InAs (F-43m) with Si on 6.25% of the In sites (1.1×10²¹ cm⁻³), periodic array of neutral dopants, at the undoped r2SCAN+rVV10 lattice, no spin-orbit coupling
functional: DFT-r2SCAN
remark: the same calculation in HSE06 missed its lab check; the sampled k-points may miss some valleys
increase in the absorption threshold energy on adding the same number of electrons to the undoped host in jellium: 1.555 eV
electron effective mass from the plasma frequency (undoped host in jellium, same n): 0.256 mₑ
unscreened free-carrier plasma energy of the undoped crystal with as many electrons and a uniform neutralising background: 2.45 eV

amorphous SiO₂ with a surface OH concentration of 4.1 per nm², reaction O-H* + O-AlEt2* → (O)2AlEt* + C2H6 (later ligand exchange; following O-H* + AlEt3 → O-AlEt2* + C2H6; the grafted Al is bonded to one O and one OH of the surface), 1.45 nm² surface cell
functional: ωB97M-V//r2SCAN+rVV10 with a CCSD(T) cluster correction
remark: not checked against measurements; one patch of a glass that a learned potential made
reaction energy to the separated products: -0.71 eV
ΔE_rxn (adsorbed products, before desorption): -1.20 eV
ΔE_des of the gaseous product: 0.49 eV

gaseous SnMe3(OAc), name: (acetato)trimethyltin
functional: binary-encounter-Bethe (BEB) theory on Hartree-Fock orbitals with an ωB97M-V threshold
remark: not checked against measurements
maximum total electron ionization cross section σ_max: 19.2 Å²
electron impact energy at maximum σ_ion: 78 eV

zincblende GeSi, point defect Ni_Si, modeled as ordered, uncharged defects at 1E20/cm³
functional: PBEsol (partly with r2SCAN force constants) + T-matrix and Boltzmann transport
remark: the same calculation in r2SCAN missed its lab check; rough, as its electronic state depends on the k-points; the real, disordered material conducts heat much less well; the force constants are rough; sensitive to a small gap between the defect's levels
average phonon-defect scattering rate at 0.5 THz due to the mass difference only: 0.0022 ns⁻¹
average phonon-defect scattering rate at 1 THz due to the mass difference only: 0.039 ns⁻¹
average phonon-defect scattering rate at 1.5 THz due to the mass difference only: 0.27 ns⁻¹
average phonon-defect scattering rate at 2 THz due to the mass difference only: 1.9 ns⁻¹
average phonon-defect scattering rate at 3 THz due to the mass difference only: 10 ns⁻¹
average phonon-defect scattering rate at 4 THz due to the mass difference only: 6.0 ns⁻¹

*H₂O → *OH + *H on TaSi₂(10-12) (Si-terminated)
functional: harmonic transition-state theory on optB88-vdW//rev-vdW-DF2
remark: the same calculation in rev-vdW-DF2 missed its lab check on barriers; the surface itself rearranges
log10 k_fwd (s⁻¹) at 200 °C: 9.4
log10 k_fwd (s⁻¹) at 300 °C: 9.8
log10 k_fwd (s⁻¹) at 400 °C: 10.1
log10 of the reverse rate constant in s⁻¹ at 300 °C, per site at unit coverages: 1.0
log10 γ at 300 °C, γ = reaction probability per gas-surface collision: -2.0

TiSi2 (Fddd), C54 structure, axes b < a < c, in tension along [110], other stresses relaxed
functional: DFT-PBEsol
σ_true at 15% tensile strain: 25.3 GPa
σ_true at 17.5% tensile strain: 26.2 GPa
σ_true at 18.8% tensile strain: 26.2 GPa
σ_true at 19.4% tensile strain: 26.3 GPa
σ_true at 19.7% tensile strain: 26.4 GPa
σ_true at 20% tensile strain: 26.1 GPa

P2O5-SiO2 glass with an atomic ratio Si:P of 8:1 (model composition Si₃₂P₄O₇₄), one He atom
functional: PBE0-D3(BJ) on r2SCAN+rVV10 geometries
remark: not checked against measurements; the glass is a bond-switching model
dissolution energy at the most favourable site (referenced to the free gas, negative for binding, 5-cell median): -0.05 eV

a-InGaZnO (In:Ga:Zn = 1:1:2), In atom (with a share of the trapped electrons; neighbours O at 2.13, 2.13 and 2.26 Å; nearest metal Zn at 2.71 Å; 2.75 Å from the defect) at interstitial H (charge -1; as a hydroxyl; nearest metals In at 2.5 Å, In at 2.6 Å, In at 2.8 Å, Zn at 2.8 Å and Ga at 3.0 Å)
functional: DFT-r2SCAN
remark: such values missed their lab check, which had only other elements; a learned potential made the glass; metals trap two of the electrons, and in HSE06 such forms are almost never as stable as charge +1; includes a lasting rearrangement of the glass
¹¹⁵In quadrupole coupling C_Q (eQV_zz/h): -411 MHz
asymmetry η_Q of the quadrupole coupling tensor: 0.55

gaseous Mo(PH3), name: (phosphine)molybdenum
functional: ωB97M-V without VV10//ωB97X-D3(BJ)
remark: not checked against measurements; a species has a lower, rearranged form
isotropic static electronic polarizability: 19.3 Å^3

Dy-doped polar orthorhombic HfO₂ (Pca2₁) with Dy on 12.5% of cation sites and charge-compensating vacancies on 3.12% of O sites, zero pressure, one Hf₂₈Dy₄O₆₂ SQS
functional: r2SCAN+rVV10
effective coordination number of Dy: 6.8
mean bond length at Dy sites: 2.296 Å
effective coordination number of Hf: 6.5
mean bond length at Hf sites: 2.124 Å
effective coordination number of O: 3.4
mean bond length at O sites: 2.137 Å

GaMe3 adsorbed on GaN(0001), with OH on three in four of the top Ga atoms and H2O on the rest, 0.95 intact molecules per nm²
functional: r2SCAN+rVV10
remark: the slab has an unscreened polarization field; the surface is metastable, as it has a lower form; a bond of the surface opens
energy cost of deforming the surface to its adsorbed geometry: 0.18 eV
molecular deformation energy on adsorption: 0.26 eV
adsorbate-surface interaction energy relative to the deformed fragments: -1.31 eV
E_ads,nl (nonlocal dispersion part of the adsorption energy): -0.35 eV

decomposition of surface-bound CCHCHCHC(C)CHC to surface-bound CCHC(C)CHCHCC and H on Ru(0001) with 2.0 coadsorbed CN per nm², surface cell area 1.02 nm²
functional: optB88-vdW//rev-vdW-DF2
remark: the same calculation in rev-vdW-DF2 missed its lab check on clean surfaces' barriers
energy barrier for the surface reaction from the adsorbed initial state: 1.57 eV
E_TS − E(separately adsorbed products): 1.03 eV
transition-state destabilisation relative to the clean surface, both energies referenced to the gas (positive = less stable): 0.28 eV

OH-terminated amorphous Al₂O₃ (7.2 OH nm⁻²), reaction O-H* + MoOF4 → O-MoOF3* + HF at a full inhibitor layer of aniline (bound by aniline + OH* → C6H6N* + H2O; 4.5 per nm²), less one molecule per cell,, supercell area 1.11 nm², p_gas = 10 Pa
functional: transition-state theory on rev-vdW-DF2//r2SCAN+rVV10
remark: not checked against measurements; a higher saddle may lie on the way; one patch of a glass that a learned potential made; other bonds change too; the slab has a lower form; with estimated vibrations
log10 of the net rate per site in s⁻¹ at 250 °C, ignoring competing reactions: -6.7
log10 of the net rate per site in s⁻¹ at 400 °C, ignoring competing reactions: -5.4
log10 of the net rate per site in s⁻¹ at 550 °C, ignoring competing reactions: -4.5

SiClF* → SiCl* + F* on Ru/Si-terminated RuSi(110) with the CsCl structure
functional: RPBE//rev-vdW-DF2
energy barrier for the surface reaction from the adsorbed initial state: 0.76 eV

OH-terminated amorphous HfO₂ (6.7 OH nm⁻²), reaction O-[C4H12NSi]* + MoCl5 → O-MoCl4* + [C4H12NSi]Cl at a full inhibitor layer of bis(dimethylamino)dimethylsilane (bound by SiMe2(NMe2)2 + H* → SiC4H12N* + C2H7N; 1.7 per nm²), 1.19 nm² supercell
functional: r2SCAN+rVV10
remark: not checked against measurements; an unconfirmed saddle; one patch of a glass that a learned potential made; other bonds change too
TS energy relative to separated reactants: -0.17 eV
activation barrier from the adsorbed state: 0.62 eV

bare W(110) slab, reaction [C2H3O2]* + AlMe3 → Me* + [C2H3O2]AlMe2* (AlMe3 = trimethylaluminium) at a full inhibitor layer of acetic acid (bound by AcOH → C2H3O2* + ½ H2; 7.4 per nm²), less one molecule per cell,, 1.48 nm² supercell
functional: optB88-vdW//r2SCAN+rVV10
remark: not checked against measurements; from a constrained structure, not a true saddle
TS energy relative to separated reactants: 2.40 eV
activation barrier from the adsorbed state: 2.56 eV

Al₀.₆₇Sc₀.₃₃N, layered hexagonal, buckling suppressed by constraint, cation-site dopants Ca (2.08%) and Hf (2.08%), zero pressure, one Al₃₀Sc₁₆HfCaN₄₈ SQS
functional: r2SCAN+rVV10
effective coordination number of Al: 4.5
mean bond length at Al sites: 1.980 Å
effective coordination number of Sc: 4.8
mean bond length at Sc sites: 2.116 Å
effective coordination number of Ca: 4.9
mean bond length at Ca sites: 2.256 Å

vanadium–cesium neutral-atom pair in isolation, ΔE = E_pair − ΣE_atom, lowest electronic state identified
functional: scalar-relativistic CCSD(T)
remark: not checked against measurements
interaction energy ΔE_int at 1.8 Å: 7.841 eV
interaction energy ΔE_int at 2 Å: 3.493 eV

V_O in amorphous In-Ga-Zn-O (In:Ga:Zn = 4:2:3 at. ratio), E_F at CBM, ½O₂ as reference state, 168-atom structure no. 3
functional: DFT-r2SCAN
remark: a learned potential made the glass; not checked against measurements
ΔE_f of the most stable configuration among the sites, q = 0: 2.57 eV

Ir(111), with a quarter layer of O in fcc hollows (2×2), C atom (in C14H17Ru; bonded to H, 2 C and Ru; one of 8 alike) of the adsorbed product of the step Ru(EtCp)2 → C14H17Ru* + H* (Ru(EtCp)2 dissociates at a C-H bond of an ethyl's CH3), coverage 0.98 per nm²
functional: r2SCAN on r2SCAN+rVV10 geometries
remark: the product may have lower forms
ground-state Bader charge of C: -0.13 e
range of initial-state C 1s core-level shifts among like atoms (max − min): 0.20 eV

mono-H-terminated Si(100)-(2×1) (one H bonded to each dimer atom), etch step (*Si)2(*SiH)SiH + H2O(g) + H2O(g) → (*Si)2SiH(OH) + *SiH2 + H2O(g) (H2O breaking the Si-Si dimer bond, with a second H2O as the proton's relay), 1.18 nm² surface cell
functional: r2SCAN+rVV10
ΔE_ZPE for the barrier measured from the adsorbed state: -0.01 eV
ΔZPE of the transition state relative to the separated reactants: 0.12 eV
zero-point correction to the joint adsorption energy of both molecules before they react: 0.13 eV
zero-point vibrational energy correction to the overall reaction energy, separated reactants to separated products: 0.00 eV

c-In₂O₃, point defect Hf_In, 24d Wyckoff site with 6 oxygen neighbors, average site–O distance 2.19 Å
functional: r2SCAN with HSE06 band edges
remark: a further charge may be stable; this method missed its lab check
maximum stable charge state: 1 e
lowest thermodynamically stable charge state: 0.00 e

Ti in place of one Rh atom 4.3 Å below the Al/Rh-terminated RhAl(110) surface
functional: rev-vdW-DF2
height of Ti relative to the top atomic plane of the clean surface: -4.23 Å
off-center displacement of Ti: 0.10 Å
shortest d(Ti–Al): 2.67 Å
shortest d(Ti–Rh): 2.82 Å
Ti Bader charge: 0.99 e
Δr_max (host atoms): 0.16 Å

otherwise H-terminated 4H-SiC(000-1) with bilayer steps, reaction CH3* + H* → CH2* + H2(g) (elimination from an adsorbed fragment; the group's H leaves with the other site's H, and its C atom bonds to that site) at two neighbouring atoms of a step's edge (Si-CH3 and Si-H), 2.62 nm² surface cell
functional: r2SCAN+rVV10
d_C-Si (new bond, final state): 2.00 Å

Si dangling bond (backed by three O) near the interface of nitrided SiO2 on Si0.75Ge0.25(110) strained to Si, 6.1 Å into the amorphous SiO2 from interface 1, total charge 0, reaction: Si• + H2 → Si-H + H
functional: HISS
remark: one path at one site in one model; the same calculation in HSE06 missed its lab check
energy barrier from the initial state to the transition state: 0.47 eV
reverse barrier: 0.21 eV
ΔE_rxn: 0.25 eV

gaseous Ga3(NMe2)3H6 in the saturated vapor over solid Ga3(NMe2)3H6, P21/c phase, molecular solid, 4 formula units in each primitive cell
functional: r2SCAN+rVV10//rev-vdW-DF2
remark: the same calculation in rev-vdW-DF2 missed its lab check on differences between like compounds; melting and decomposition are ignored
mol. frac. at temp. where VP is 1 Torr: 1

wurtzite Al₀.₆₇Sc₀.₃₃N(0001) film sandwiched between Ti-terminated TiN(111) electrodes under short-circuit conditions, 8 cation planes thick, ordered alloy with zigzag chains of the rarer cation, rock-salt TiN strained to fit the film, abrupt single-domain model, with 1/3 N removed for each outermost cation at its top interface, polarized toward the top interface
functional: LDA on r2SCAN+rVV10 geometries
remark: the same calculation in HSE06 missed its lab check; the electrode is strained by up to 5.6%
E_C − E_F at the interface that the polarisation points away from: 0.45 eV
n-type Schottky barrier with polarisation pointing towards the interface: 0.35 eV
depth of the valence-band maximum below the electrode Fermi level (P away from the interface): 2.30 eV
hole SBH at the interface on the head side of the polarization vector: 2.40 eV

MoO2(acac)2 adsorbed on Mo(110) precovered with 3.4 C2H5 per nm², 1.75 nm² cell, acac: acetylacetonate
functional: RPBE//rev-vdW-DF2
remark: the same calculation in rev-vdW-DF2 missed its lab check on clean surfaces; an adsorbed state may be short-lived
change in adsorbate binding energy from the clean surface (positive = weakened, negative = strengthened): 1.84 eV

non-crystalline HfO₂ on top of a single WSe₂ monolayer, O atom (bonded to 2 Hf at 1.94 to 1.98 Å with an angle of 109°; 3.0 Å from the defect's centre; 1.2 Å into the amorphous HfO2 from the interface) at an O dangling bond (backed by one Hf) with F in place of the O (charge 0; 1.3 Å into the amorphous HfO2 from the interface) in a stack
functional: HSE06 ΔSCF on HSE06+D3(BJ) geometries
remark: atoms' shifts narrowly missed their lab check; one small model of the interface
O 1s binding energy shift with respect to the same atom without the defect: -0.18 eV

polar orthorhombic (Pca21) Hf0.5Zr0.5O2 with Lu on 18.8% of the cation sites and compensating vacancies on 4.69% of the O sites, stress-free, one quasi-random Hf13Zr13Lu6O61 cell, single domain, axis 1 the long one and 3 along the polarization as counted from fluorite
functional: r2SCAN+rVV10
remark: not checked against measurements; the polar phase is strongly distorted
elastic tensor component C44: 71 GPa
elastic tensor component C55: 63 GPa
elastic tensor component C66: 88 GPa

TS1 for Ga–O cleavage by H₂SO₄ in the Ga₂O₃ cluster model Ga(OH)₂(H₂O)-OGa(OH)₂(H₂O) in aqueous solution, 3 further explicit waters, etchant at 1 mol/L, its parts already together, a path on which the metal first binds the new group; at this point: Ga-O forms
functional: B3LYP-D4/C-PCM
Ga–O distance to the leaving group: 1.916 Å
magnitude of the unstable-mode frequency: 67 cm⁻¹
forming Ga–O bond distance: 2.626 Å
angle between the forming bond and the leaving-group bond: 73 deg

low-density a-InGaZnO₄ model with ρ = 5.24 g·cm⁻³, O atom (bonded to 3 In and 1 Zn; 3.64 Å from the defect) at an O vacancy holding one H (charge -1; as H on metal; the missing O was bonded to 2 Ga and 1 Zn; nearest metals Zn at 1.5 Å, Ga at 1.7 Å, Ga at 2.1 Å, In at 3.3 Å and In at 3.8 Å)
functional: DFT-r2SCAN
remark: not checked against measurements; a learned potential made the glass; metals trap two of the electrons, and in HSE06 such forms are almost never as stable as charge +1; without the cell's charged background, about 0.2 eV higher per unit of positive charge; with the core hole its sign may differ
initial-state O 1s core-level binding energy shift relative to the O average in the defect-free film: -0.17 eV
initial-state ΔBE(O 1s) vs. the same atom without the defect: -0.04 eV